When an O atom (bonded to 3 In and 1 Ga; 2.52 Å from the defect) at an O vacancy with one H 2.1 Å away (charge -1; as H on metal; the missing O was bonded to 2 In, 1 Ga and 1 Zn; the metals nearest to the vacant site are In at 1.3 Å, In at 2.1 Å, Ga at 2.3 Å, Zn at 2.7 Å and Ga at 3.4 Å) in a-InGaZnO4 (cooling rate 3 K/ps) is calculated with HSE06 on r2SCAN geometries (remark: such values missed their lab check; a learned potential made the glass; metals trap two of the electrons, and in HSE06 such forms are almost never as stable as charge +1), the electric quadrupole coupling constant C_Q of the O-17 nucleus is -3.30 MHz.
When Cl on C's site next to N on C's site in 4H-SiC in P63mc (4H polytype, charge +1, spin 1/2, on the hexagonal site of C and the hexagonal site of C, about C1 symmetry, nucleus: C with 4 Si at 1.87 to 1.90 Å, 4.41 Å from the atom with the most spin) is calculated with HSE06, the A(¹³C) principal value (smallest in magnitude) is 22.1 MHz, the A(¹³C) principal value (second largest in magnitude) is 22.2 MHz, the ¹³C hyperfine tensor eigenvalue with the largest absolute value is 26.4 MHz and the core contribution to A_iso(¹³C) is -0.92 MHz.
We ran r2SCAN+rVV10//rev-vdW-DF2 on the elementary step CH3CH(CH3)OH* → CH3C(CH3)OH* + H* on PF3-covered Ru(0001) with 2.9 preadsorbed PF3 per nm² (1.02 nm² surface supercell) (remark: the same calculation in rev-vdW-DF2 missed its lab check on clean surfaces' barriers) and found that its transition-state energy relative to the adsorbed reactant is 0.78 eV and its TS energy shift, covered minus clean surface, gas-referenced is -0.13 eV.
When cleavage through a sheet of S on Rh sites in the (111) plane of Rh in Fm-3m (4.0 S per nm² or 1 per 4 primitive cells of the plane, neutral cell, cut between atomic planes 2.19 Å apart) is calculated with r2SCAN+rVV10 on r2SCAN geometries (remark: not checked against measurements; r2SCAN probably overstates the clean faces' magnetism), the change in rigid work of separation per S atom relative to the pure crystal is -1.69 eV, the σ_max of the rigid traction–separation curve (estimated at the r²SCAN peak position) is 28.9 GPa and the relative change in cohesive strength vs. the pure crystal (estimated at the r2SCAN peak-stress separation) is -21.9 %.
When an S vacancy decorated with 2 H atoms in the interfacial region of amorphous SiO2 on monolayer MoS2 (1.5 Å inside the MoS2 monolayer, measured from interface 1) is calculated with TASK (remark: one site in one model; the same calculation in HSE06 missed its lab check), the trap level Et(+2/+1) measured from EV of the MoS2 monolayer is 0.52 eV, the trap level Et(+1/0) measured from EV of the MoS2 monolayer is 0.31 eV and the trap level Et(0/-1) measured from EV of the MoS2 monolayer is 1.39 eV.
When an O atom (bonded to 1 In and 2 Zn; 1.76 Å from the defect) at interstitial H (charge +1; as a hydroxyl; nearest metals Zn at 2.2 Å, Zn at 2.4 Å, Zn at 2.4 Å, Zn at 2.7 Å and In at 2.7 Å) in In-Zn-O in the amorphous phase (In:Zn at. ratio 1:5) is calculated with LAK on r2SCAN geometries (remark: such values missed their lab check; a learned potential made the glass; includes a lasting rearrangement of the glass), the electric quadrupole coupling constant C_Q of the O-17 nucleus is 3.50 MHz.
When the gas-phase ligand exchange WHBr4 + SiH4 → WH2Br3 + SiH3Br is calculated with ωB97M-V//ωB97X-D3(BJ) (remark: not checked against measurements; strong spin-orbit coupling is left out), the reaction enthalpy ΔHr (298 K) is -8.8 kJ/mol, the ΔGr at 1 bar and 100 °C is -21.2 kJ/mol, the ΔGr at 1 bar and 200 °C is -25.0 kJ/mol, the ΔGr at 1 bar and 300 °C is -29.1 kJ/mol and the ΔGr at 1 bar and 400 °C is -33.2 kJ/mol.
When a H interstitial defect next to a Si substitutional on B in h-BN (at the measured lattice, charge +1, spin 1/2, about Cs symmetry, nucleus: Si with 3 N at 1.69 to 1.80 Å, part of the defect and with the most spin) is calculated with HSE06 (remark: this charge is never the stable one; the isotropic part lacks core polarization), the ²⁹Si principal hyperfine coupling constant (smallest in magnitude) is -927 MHz, the ²⁹Si principal hyperfine coupling constant (intermediate in magnitude) is -929 MHz and the ²⁹Si HF tensor principal value Aii (largest in magnitude) is -1118 MHz.
When the band of the symmetric Si-C stretch of CH3 bonded to Si (mixed with the symmetric Si-O stretch of O bonded to two Si; one mode per cell) at the reacting site before the step O-SiMe3* + GaMe3 → O-GaMe2* + SiMe4 (earlier: SiMe3(NMe2) binds at O-H and loses NMe2 as HNMe2) on α-cristobalite SiO2(101) with a single-silanol density of 4.9 nm⁻² (1.6 nm² supercell) is calculated with r2SCAN+rVV10, the d_avg of the bonds involved in the stretching mode is 1.860 angstrom and the bond-parallel Cartesian force constant k∥ between the two bonded atoms is 15.3 eV/Å².
We ran r2SCAN+rVV10//rev-vdW-DF2 on the reaction MoOCl4* → MoCl4* + O* on Si-terminated tetragonal MoSi2(112) precovered with 6.5 CH3 per nm² (1.24 nm² surface supercell) (remark: the same calculation in rev-vdW-DF2 missed its lab check on clean surfaces' barriers; the layer has a lower arrangement that the search missed; the saddle has no imaginary mode on a rigid slab; the surface itself rearranges; the layer rearranges into a higher form than its reference, and a lower one may exist; may include a further rebuilding of the surface; the clean surface's value is doubtful) and found that its TS energy shift, covered minus clean surface, gas-referenced is 2.84 eV.
When an ordered monolayer of the phosphonic acid C11H25O4P (R-PO(OH)2 → RPO3H* + ½ H2, R = 11-hydroxyundecyl) on pristine (100) face of TiN is calculated with optB88-vdW on rev-vdW-DF2 geometries (remark: this kind of calculation missed its lab check), the optimal packing density among 3.2, 3.74 and 4.48 (lowest energy per molecule) is 4.48 molecules/nm².
When a surface O atom (bonded to 4 La; 1.1 Å below the adsorbate-free surface's top heavy atom) beside reacted EtSH (split into C2H5S (on La) and H (on O)) on bare h-La2O3(0001) (adsorbed at an areal density of 0.83/nm²) is calculated with r2SCAN ΔSCF on r2SCAN+rVV10 geometries (remark: its lab check passed, but had no case like this; the substrate's O line converged slowly; other products may be lower; a little less sure, as it converged slowly), the O 1s relative binding energy (substrate line set to zero) is -0.30 eV and the O 1s core-level shift from the substrate line (final-state part only) is 0.03 eV.
When the reaction CH3OH* → CH2OH* + H* on Mo(321) precovered with 3.6 N(CH3)2 per nm² (1.11 nm² cell) is calculated with optB88-vdW//rev-vdW-DF2 (remark: not checked against measurements), the reaction energy with each species adsorbed separately is -0.11 eV.
We ran LAK on r2SCAN geometries on a Ga atom (bonded to 5 O; 3.56 Å from the defect) at interstitial H (charge +1; as a hydroxyl; nearest metals Ga at 2.3 Å, Ga at 2.6 Å, Ga at 2.7 Å, Ga at 2.7 Å and Ga at 2.9 Å) in Ga2O3 with an amorphous structure (remark: such values missed their lab check; a learned potential made the glass) and found that its C_Q(⁷¹Ga) is 12.5 MHz.
When polar orthorhombic (Pca21) ZrO2 with Si on 3.12% of the cation sites and Ti on 3.12% of the cation sites (relaxed lattice parameters and positions (zero stress), one Zr30SiTiO64 SQS, no configurational averaging) is calculated with r2SCAN+rVV10 (remark: the polar phase is strongly distorted), the average Born effective charge of Si is 3.95 e, the average Born effective charge of Zr is 5.40 e, the average Born effective charge of Ti is 5.38 e and the average Born effective charge of O is -2.68 e.
When the aqueous cleavage of the Ge-O bond of Ge(OH)F2-OSiH3 (a cluster model of SiGe's oxide) by OH⁻ (3 further explicit waters, etchant at 1 mol/L, associative path) is calculated with ωB97M-V/SMD//B3LYP-D4 (remark: this method missed its lab check), the Gibbs free energy of association of the separated reactants into the reactant complex at 25 °C is -28.1 kJ/mol, the Gibbs energy of activation Δ‡G for TS1 measured from the isolated reactants (formation of the Ge-O bond, 25 °C) is -18.5 kJ/mol, the free-energy difference at 25 °C (first intermediate, an adduct, minus separated reactants) is -25.0 kJ/mol, the free energy at 25 °C of the second activated complex (2 hydrogen transfers) relative to the sum of the individual reactant free energies is -17.4 kJ/mol, the ΔG(separated reactants → adduct Int2) at 25 °C is -97.6 kJ/mol and the Gibbs free energy of TS3 (Ge-O bond formation) relative to the separated reactants at 25 °C is -71.6 kJ/mol.
We ran ωB97M-V/SMD//B3LYP-D4 on Si–O bond cleavage in Si(OSiH3)F2-OSiH3 (a cluster model of SiO2) by H3PO4 together with H3O⁺ in aqueous solution (explicit solvation by 3 extra waters, 1 molar etchant in preassociated form, associative channel) (remark: this method missed its lab check) and found that its gas-phase electronic energy component of the Gibbs free energy of activation at 25 °C is -13.1 kJ/mol, its contribution of implicit solvation to the free energy of activation at 25 °C is 4.4 kJ/mol, its contribution of the zero-point energy change to the free energy of activation at 25 °C is 14.7 kJ/mol and its thermal enthalpy correction to ΔG‡ (excluding ZPE) at 25 °C is -3.3 kJ/mol.
When the reaction of the HF2⁻ anion with TaO(OH)2–OTaO(OH)2 (model compound for Ta2O5) that cleaves the Ta–O linkage in water (1 further explicit water, [etchant] = 1 M, path with the metal binding the incoming group first) is calculated with PBE0-D3(BJ)/SMD//B3LYP-D4 (remark: this method missed its lab check; includes the metal's uptake of water; the metal may hold too few waters; with so few waters the separated reactants lie too high, so the etchant seems too reactive; forms with a further bridge, which can be much lower, were left out), the Gibbs free energy change from the separated reactants to the product complex at 25 °C is -64.8 kJ/mol.
We ran r2SCAN-D4//ωB97X-D3(BJ) on the gas-phase dissociative ionization e⁻ + HfCl3(hmds) → HfCl2(hmds) + Cl⁺ + 2 e⁻ (hmds: bis(trimethylsilyl)amido) (remark: not checked against measurements) and found that its thermochemical threshold at 0 K is 18.25 eV.
When S on Ta's site at the 1/2⟨111⟩ edge dislocation in Ta in Im-3m (Burgers vector 1/2⟨111⟩, line along ⟨112⟩, glide plane (110), one defect per 8.0 Å of line) is calculated with r2SCAN on PBEsol geometries (remark: this method missed its lab check), the defect–dislocation binding energy, positive for attraction is 1.62 eV.
We ran PBEsol ΔSCF on HSE06 geometries on a Zn atom (bonded to 4 O at 1.94 to 2.04 Å; 3.0 Å from the defect's centre; 6.7 Å into the amorphous InGaZnO4 from the other interface) at an O vacancy with added 2 H (charge +4; 6.3 Å into the amorphous InGaZnO4 from the interface) in a stack of amorphous Al2O3 on amorphous InGaZnO4 (remark: atoms' shifts narrowly missed their lab check; one small model of the interface; includes a wider rearrangement of the stack; an unsure alignment; the passivant doesn't stay bonded at the defect) and found that its Zn 2p chemical shift relative to the same atom in the absence of the defect is 0.74 eV, its initial-state contribution to the Zn 2p core-level shift relative to the same atom without the defect is 0.87 eV and its screening part of the defect-induced Zn 2p core-level shift (same atom, with vs. without the defect) is -0.13 eV.
When a S substitutional on N next to a Cd substitutional on Ga in wurtzite GaN (ground-state configuration in each charge state) is calculated with DD-r2SCAN (remark: not checked against measurements), the minimum eigenvalue of the elastic dipole tensor P(q = +1), electron chemical potential at the VBM (positive for a defect that expands the host) is 23.4 eV, the P2 (principal elastic dipole components ordered P1 ≤ P2 ≤ P3, positive = expansive), q = +1, EF = E_VBM is 26.6 eV and the largest eigenvalue of the defect force-dipole tensor at charge +1, with the Fermi level at the valence band edge (positive when the defect expands the lattice) is 29.3 eV.
We ran RPBE ΔSCF on r2SCAN+rVV10 geometries on a C atom (bonded to 3 H and Al; C-Al 1.98 Å) of intact adsorbed AlHMe2 on clean Ir(111) surface (adsorbed at an areal density of 0.98/nm²) (remark: its lab check passed, but had no case like this; at best metastable, as a reacted form is lower) and found that its EB(C 1s) (EF = 0, calibrated to one experimental line) is 283.08 eV.
When the reaction SiH3CH3* → CH3* + SiH3* on Ni/Si-terminated NiSi(111) precovered with 2.6 Si per nm² (1.16 nm² cell) is calculated with harmonic transition-state theory on optB88-vdW//rev-vdW-DF2 (remark: the same calculation in rev-vdW-DF2 missed its lab check on clean surfaces' barriers), the log10 of the forward rate coefficient in s⁻¹ at 200 °C is -5.9, the log10 of the forward rate coefficient in s⁻¹ at 300 °C is -3.2, the log10 of the forward rate coefficient in s⁻¹ at 400 °C is -1.2, the log10 kb (s⁻¹ per site, unit coverages) at 300 °C is -9.1 and the base-10 logarithm of the reactive sticking coefficient at 300 °C is -14.6.
We ran PBEsol on r2SCAN geometries on Mn migration by the vacancy mechanism in W2C in P-31m (on W's site, paired with a vacancy of W, rich limits set by the pure elements or spontaneous vacancies, ignoring other compounds) (remark: the same calculation in r2SCAN missed its lab check; a lower path may be missing; diffusion in real samples may be far faster) and found that its Q with thermal equilibrium vacancies (W-rich limit) is 4.34 eV and its Q with thermal equilibrium vacancies (C-rich limit) is 4.23 eV.
We ran RPBE//r2SCAN+rVV10 on the ligand transfer Cl* + Htfac → tfac* + HCl (tfac = trifluoroacetylacetonate), which hands tfac to a top Hf atom (originally bonded to 4 O and 3 Cl) on chlorinated monoclinic HfO2(-111), with 9.2 Cl per nm² (1.31 nm² cell) (remark: not checked against measurements; a far lower form of the product probably exists; includes the strain of a crowded layer) and found that its ΔE_rxn (separated reactants → separated products) is 1.28 eV, its ΔE_rxn (separated reactants → adsorbed products, before desorption) is 1.38 eV and its desorption energy (E_des) of the gas-phase product is -0.10 eV.
When Mo on Hf's site in HfB2 in P6/mmm is calculated with r2SCAN, the Mo Bader charge is 0.90 e, the μ(Mo) is 0 μ_B, the V_rel is -3.9 Å^3, the nearest Mo–B separation is 2.50 angstrom and the nearest Mo–Hf separation is 3.13 angstrom.
We ran r2SCAN on TaC in Fm-3m (in tension along [111], other stresses relaxed) (remark: not checked against measurements; in r2SCAN an instability sets in before the peak) and found that its ε_eng at peak tensile stress is 30 %.
When the O vacancy next to an Al substitutional on Si in ZrSiO4 in I4_1/amd (charge 0, spin 1/2, about Cs symmetry, nucleus: O with 1 Al at 1.71 Å and 2 Zr at 2.12 to 2.14 Å, 1.71 Å from the atom with the most spin) is calculated with PBEsol on HSE06 geometries, the ¹⁷O isotropic hyperfine coupling constant is -26.5 MHz, the anisotropic ¹⁷O hyperfine coupling constant b (A∥ = a + 2b) is -7.97 MHz and the Voronoi spin population of the atom is 0.055 electrons.
We ran ωB97M-V//r2SCAN+rVV10 on the reaction Ga* + 3 F* + 2 CH3SH(g) → Ga vacancy + GaF(SCH3)2(g) + 2 HF(g) at a top Ga atom (originally bonded to 5 F) on GaF3(01-12) at its fivefold site (2.01 nm² cell) (remark: r2SCAN+rVV10 missed its lab check on which materials etch) and found that its energy change of the overall reaction per etched atom is 4.16 eV.
We ran r2SCAN-D4//ωB97X-D3(BJ) on SiH3N(CH3)2 + (CH3)2NNH2 → SiH3NHN(CH3)2 + HN(CH3)2 (gas-phase protonolysis) and found that its reaction enthalpy ΔHr (298 K) is -1.7 kJ/mol.
When a surface F atom (bonded to Al; level with the adsorbate-free surface's top heavy atom; F-Al 1.65 Å; one of 2 alike) beside reacted SiMe3Cl (split into C3H9Si (on F) and Cl (on Al)) on AlN(0001) surface with three F atoms per four surface Al atoms (adsorbed at an areal density of 1.00/nm²) is calculated with HSE06 ΔSCF on r2SCAN+rVV10 geometries (remark: its lab check passed, but had no case like this; the slab has an unscreened polarization field; the slab's own field lowers the top's lines by roughly 0.55 eV against the substrate's; other products may be lower), the binding energy Eb of the fluorine 1s level with respect to the vacuum level of the surface without adsorbates (calibrated to one measured line) is 689.98 eV.